formula & symmetry & case & experiment & functional & remark & result \\
\hline
trigonal CV2 & P-3m1 & - & CV2 (phase not stated): formation enthalpy = -146 kJ/mol (298 K) & GGA-PBEsol & - & formation enthalpy -0.50 eV atom⁻¹ \\
Al2AsP & P-4m2 & - & - & LAK & - & mean atomic volume 22.1 Å3/atom \\
rhombohedral germanium monotelluride (11-20) surface & - & 12.5 Å film & - & HSE06@PBE & - & calculated direct band gap 1.048 eV \\
orthorhombic Hf4CN3 & Cmmm & neutral Hf vacancy (V_{Hf}) (next to 2 C and 4 N), 32-atom cell, from the pure elements & - & GGA-PBE & - & E_form 3.48 eV \\
wurtzite aluminium phosphide (10-10) surface & P6_3mc & 13.4 Å film & - & r²SCAN & - & surface formation energy 0.92 J m⁻² \\
HfZrSe6 & - & freestanding sheet & - & PET-MAD-S 1.6 (machine-learned potential) & - & highest Gamma-point phonon wavenumber of the calculated cell 305.9 cm-1; mixing enthalpy ΔH_mix with respect to ZrSe3 and HfSe3 in the same 2D structure 0.634 meV atom⁻¹ \\
rhombohedral Ga2AsBi & R3m & substitutional Sb impurity at the As site (Sb_{As}), 1 in 13 & - & MACE-MPA-0 (machine-learned potential) & - & energy of substitution 0.14 eV \\
monoclinic HfPtS2Se2 & Pm & - & - & r²SCAN & - & calculated direct band gap 0.908 eV \\
chalcopyrite BeSiAs2 & - & substitutional Se impurity at the As site (Se_{As}), 1 in 16 & - & GGA-PBEsol & - & calculated widest gap in the density of states around E_F 0.674 eV; calculated ε(lowest unoccupied) − ε(highest occupied) 0.000 eV \\
ZrWC2 & P-6m2 & - & - & PET-OMat-S (machine-learned potential) & - & mean atomic volume 11.5 Å3/atom \\
triclinic VMoS4 & P-1 & - & - & r2SCAN+rVV10 & - & mean atomic volume 17.5 Å3/atom \\
triclinic In2Ga2AsSb3 & P1 & substitutional Ti impurity at the Ga site (Ti_{Ga}) (next to 4 Sb), 1 in 8 & - & DFT-LDA & doubtful: it includes the strain energy of another functional's geometry & energy of substitution 1.12 eV \\